1. TaN (#189), vacancy-assisted cadmium migration, Ta-site substitutional–vacancy pair, vacancy also on the Ta site: RPBE on r2SCAN geometries (remark: not checked against measurements; activation energies built on it missed their lab check) Em in the (001) plane 4.21 eV, upper bound on the 3D migration barrier 4.48 eV, energy of the highest solute–vacancy exchange transition state above the lowest-energy solute–vacancy pair 0.74 eV
2. diffusion of the pair of substitutional Si and a vacancy on Rh sites along the Σ3 (111)[1-10] symmetric tilt grain boundary in CsCl-type RhAl: RPBE (remark: not checked against measurements; a path might leave an antisite behind) migration energy along [1-10] 1.76 eV, migration energy along [11-2] 1.76 eV, excess migration barrier over bulk for the easiest direction -1.33 eV, migration barrier in the easiest direction minus the bulk's, plus the segregation energy -3.91 eV
3. Ta2AlC (#194), vacancy-assisted rhodium migration, Al-site substitutional–vacancy pair, vacancy also on the Al site: RPBE on r2SCAN geometries (remark: not checked against measurements; activation energies built on it missed their lab check) Em in the (001) plane 0.72 eV, energy of the highest solute–vacancy exchange transition state above the lowest-energy solute–vacancy pair 0.72 eV
4. diffusion of the interstitial H in bulk fluorite CoSi2: r2SCAN (remark: not checked against measurements) migration barrier Em 0.20 eV
5. diffusion of the O vacancy along the Σ13 (510)[001] symmetric tilt grain boundary in rock-salt MgO, defect charge +2: HSE06 (remark: the same calculation in r2SCAN missed its lab check; no finite-size charge correction) migration energy along [001] 1.46 eV, migration energy along [1-50] 2.30 eV, excess migration barrier over bulk for the easiest direction -0.70 eV
6. TiTaN2 (I41/amd), Bi migration by the vacancy mechanism, an ordered alloy, on N's site, paired with a vacancy of N: optB86b-vdW on r2SCAN geometries (remark: not checked against measurements; activation energies built on it missed their lab check) migration energy along [010] 2.79 eV, upper bound on the 3D migration barrier 2.86 eV, energy of the highest solute–vacancy exchange transition state above the lowest-energy solute–vacancy pair 1.55 eV
7. IrSi (#62), vacancy-assisted lanthanum migration, replacing silicon, paired with a silicon vacancy, b the shortest and c the longest axis: optB86b-vdW on r2SCAN geometries (remark: not checked against measurements; an upper bound; activation energies built on it missed their lab check) migration energy along [010] 2.27 eV, upper limit of the migration energy within the (001) plane 3.11 eV, upper bound on the 3D migration barrier 3.25 eV
8. WN (#221), migration of the magnesium interstitial: optB86b-vdW on r2SCAN geometries (remark: not checked against measurements; a structure wasn't relaxed in its final electronic state) 3D migration barrier 7.50 eV, dissolution energy of Mg at the rate-limiting saddle point (reference: bulk magnesium) 6.27 eV
9. V2N (P-31m), Be migration by the interstitial mechanism: r2SCAN (remark: not checked against measurements) Em in the (001) plane 1.79 eV, 3D migration barrier 2.16 eV, dissolution energy of Be at the rate-limiting saddle point (reference: bulk beryllium) 4.47 eV
10. ScAl (#221), vacancy-assisted cobalt migration, Al-site substitutional–vacancy pair, vacancy also on the Al site: RPBE on r2SCAN geometries (remark: not checked against measurements; the whole cell distorts, so it may depend on the cell's size; an upper bound; activation energies built on it missed their lab check) 3D migration barrier 2.31 eV, energy of the highest solute–vacancy exchange transition state above the lowest-energy solute–vacancy pair 2.06 eV
11. RuSi (Pm-3m), Ga migration by the vacancy mechanism, on Ru's site, paired with a vacancy of Ru: optB86b-vdW on r2SCAN geometries (remark: not checked against measurements; activation energies built on it missed their lab check) 3D migration barrier 3.35 eV, energy of the highest solute–vacancy exchange transition state above the lowest-energy solute–vacancy pair 3.35 eV
12. Pd2Si (P-62m), Al migration by the vacancy mechanism, on Pd's site, paired with a vacancy of Pd: optB86b-vdW on r2SCAN geometries (remark: not checked against measurements; activation energies built on it missed their lab check) Em in the (001) plane 1.16 eV, upper bound on the 3D migration barrier 1.52 eV, energy of the highest solute–vacancy exchange transition state above the lowest-energy solute–vacancy pair 0.47 eV
13. Ru2Al3 (#139), vacancy-assisted cobalt migration, Al-site substitutional–vacancy pair, vacancy also on the Al site: optB86b-vdW on r2SCAN geometries (remark: not checked against measurements; an upper bound; activation energies built on it missed their lab check) Em in the (001) plane 0.89 eV, upper bound on the 3D migration barrier 3.02 eV, energy of the highest solute–vacancy exchange transition state above the lowest-energy solute–vacancy pair 0.44 eV
14. ZrSi2 (#63), vacancy-assisted vanadium migration, on Zr's site, paired with a Zr vacancy, axes c < a < b: optB86b-vdW on r2SCAN geometries (remark: not checked against measurements; an upper bound; activation energies built on it missed their lab check) migration energy along [100] 4.53 eV, upper limit of the migration energy within the (010) plane 4.65 eV, upper bound on the 3D migration barrier 5.79 eV, energy of the highest solute–vacancy exchange transition state above the lowest-energy solute–vacancy pair 3.83 eV
15. Ti2AlN (#194), vacancy-assisted calcium migration, Al-site substitutional–vacancy pair, vacancy also on the Al site: RPBE on r2SCAN geometries (remark: not checked against measurements; activation energies built on it missed their lab check) Em in the (001) plane 0.69 eV, energy of the highest solute–vacancy exchange transition state above the lowest-energy solute–vacancy pair 0.69 eV
16. the W adatom on Si-terminated C11b WSi2(001), ideal cut, lowest-energy termination: RPBE (remark: the same calculation in r2SCAN missed its lab check on pure metals' adatoms; its lowest form is W on Si's site plus Si adatom; a lower path may exist; this ideal face wouldn't be stable in equilibrium) Em 1.42 eV, migration barrier counted from the lowest metastable state on its path 1.06 eV, saddle-point energy relative to the unreconstructed defect 0.37 eV
17. Mo3Si (Pm-3n), In migration by the vacancy mechanism, on Mo's site, paired with a vacancy of Mo: optB86b-vdW on r2SCAN geometries (remark: not checked against measurements; an upper bound; activation energies built on it missed their lab check) 3D migration barrier 3.34 eV, energy of the highest solute–vacancy exchange transition state above the lowest-energy solute–vacancy pair 3.01 eV
18. Ni2Si (Pnma), Ta migration by the interstitial mechanism, axes b < a < c: PBEsol on r2SCAN geometries (remark: not checked against measurements; the whole cell distorts, so it may depend on the cell's size) migration energy along [010] 1.71 eV, 3D migration barrier 2.30 eV, dissolution energy of Ta at the rate-limiting saddle point (reference: bulk tantalum) 5.69 eV
19. zinc-blende GaP (#216), vacancy-mediated sulfur diffusion on the phosphorus sublattice, path: the lowest for long-range travel, charge -2: HSE06 (remark: not checked against measurements) diffusion barrier 3.01 eV
20. Ta (#229), migration of the rhodium interstitial: r2SCAN (remark: not checked against measurements; activation energies built on it missed their lab check) migration energy along [010] 0.05 eV, 3D migration barrier 0.07 eV
21. IrAl (#221), vacancy-assisted cobalt migration, Ir-site substitutional–vacancy pair, vacancy also on the Ir site: optB86b-vdW on r2SCAN geometries (remark: not checked against measurements; an upper bound; activation energies built on it missed their lab check) 3D migration barrier 4.31 eV, energy of the highest solute–vacancy exchange transition state above the lowest-energy solute–vacancy pair 3.10 eV
22. diffusion of the Si vacancy along the coincidence interface of B20 CoSi(001) with O-terminated α-quartz SiO2(0001), 8:7 surface unit cells, twist angle 0°, in-plane strain in SiO2 of 2.9% and 1.8%: RPBE (remark: the same calculation in r2SCAN missed its lab check; an idealized interface; the host has moments that may be an artifact; not relaxed in its magnetic state; the interface was relaxed in a higher electronic state) migration energy along [100] 1.34 eV, migration energy along [010] 1.90 eV, excess migration barrier over bulk for the easiest direction 0.42 eV, migration barrier in the easiest direction minus the bulk's, plus the segregation energy -0.91 eV
23. RuTi (#221), vacancy-assisted iridium migration, Ru-site substitutional–vacancy pair, vacancy also on the Ru site: optB86b-vdW on r2SCAN geometries (remark: not checked against measurements; an upper bound; activation energies built on it missed their lab check) 3D migration barrier 4.43 eV, energy of the highest solute–vacancy exchange transition state above the lowest-energy solute–vacancy pair 3.72 eV
24. TiAlN2 (#141), vacancy-assisted iridium migration, ordered alloy, substitutional on the N site, paired with a N vacancy: PBEsol on r2SCAN geometries (remark: not checked against measurements; activation energies built on it missed their lab check) 3D migration barrier 3.54 eV, energy of the highest solute–vacancy exchange transition state above the lowest-energy solute–vacancy pair 1.08 eV
25. NbSi2 (P6222), Ga migration by the vacancy mechanism, on Si's site, paired with a vacancy of Si: RPBE on r2SCAN geometries (remark: not checked against measurements; activation energies built on it missed their lab check) Em in the (001) plane 0.74 eV, upper bound on the 3D migration barrier 0.81 eV, energy of the highest solute–vacancy exchange transition state above the lowest-energy solute–vacancy pair 0.58 eV
26. NbC (#225), vacancy-assisted chromium migration, Nb-site substitutional–vacancy pair, vacancy also on the Nb site: r2SCAN (remark: not checked against measurements; activation energies built on it missed their lab check) 3D migration barrier 4.68 eV, energy of the highest solute–vacancy exchange transition state above the lowest-energy solute–vacancy pair 3.22 eV
27. Os (#194), vacancy-assisted yttrium migration, Os-site substitutional–vacancy pair, vacancy also on the Os site: r2SCAN (remark: not checked against measurements) Em in the (001) plane 3.10 eV, upper bound on the 3D migration barrier 3.27 eV, energy of the highest solute–vacancy exchange transition state above the lowest-energy solute–vacancy pair 0.82 eV, binding energy of the solute–vacancy pair (positive values mean binding) 0.98 eV
28. Ni3Si (#221), vacancy-assisted palladium migration, Ni-site substitutional–vacancy pair, vacancy also on the Ni site: RPBE on r2SCAN geometries (remark: not checked against measurements; an upper bound; activation energies built on it missed their lab check) 3D migration barrier 1.07 eV, energy of the highest solute–vacancy exchange transition state above the lowest-energy solute–vacancy pair 0.70 eV
29. diffusion of the interstitial C along the coincidence interface of tetragonal MoSi2(110) with Si-terminated 3C-SiC(111), 4:9 surface unit cells, twist angle 0.1°, in-plane strain in SiC of -2% and -2.3%: r2SCAN (remark: this method missed its lab check; an idealized interface) migration energy along [-111] 2.62 eV, migration energy in the plane, orthogonal to [-111] 2.99 eV, excess migration barrier over bulk for the easiest direction 2.10 eV, migration barrier in the easiest direction minus the bulk's, plus the segregation energy -2.58 eV
30. Ti2AlC (#194), migration of the tin interstitial: r2SCAN (remark: not checked against measurements) Em in the (001) plane 1.13 eV, upper bound on the 3D migration barrier 9.90 eV, dissolution energy of Sn at the rate-limiting saddle point (reference: bulk tin) 1.36 eV
31. Ta2N (P-31m), Cr migration by the interstitial mechanism: PBEsol on r2SCAN geometries (remark: not checked against measurements) Em in the (001) plane 0.77 eV, 3D migration barrier 0.91 eV, dissolution energy of Cr at the rate-limiting saddle point (reference: bulk chromium) 7.06 eV, E_int − E_min, with E_int for the true interstitial and E_min for the lowest-energy form, on a host site 0.04 eV, migration barrier for purely interstitial diffusion, without occupying a host lattice site 0.73 eV
32. HfC (#225), vacancy-assisted aluminum migration, C-site substitutional–vacancy pair, vacancy also on the C site: optB86b-vdW on r2SCAN geometries (remark: not checked against measurements; activation energies built on it missed their lab check) 3D migration barrier 2.97 eV, energy of the highest solute–vacancy exchange transition state above the lowest-energy solute–vacancy pair 1.70 eV